Calculated properties

Calculations on diffusion of the interstitial N along the Σ3 (111)[1-10] symmetric tilt grain boundary in CsCl-type NiAl with PBEsol (remark: not checked against measurements) yield a segregation energy relative to the same defect in bulk NiAl (negative = favourable) of -1.15 eV.
Calculations on a slab model of the tetragonal HfO2 (101) surface (P42/nmc, free-standing, 2 cation layers) (4 adsorbed H2O per face per 45 Å² surface unit cell, indices based on a 3.6 × 3.6 × 5.2 Å unit cell) with HSE06 on r²SCAN+rVV10 geometries (remark: the same calculation in r2SCAN+rVV10 missed its lab check; it may have no barrier to the lower form; only metastable) yield a surface energy γ (mean of both faces, relative to the crystal and free H2O at 0 K) of -0.22 J m-2 and an energy of adsorption on the initially bare film, per H2O (negative when energetically favoured) of -0.945 eV.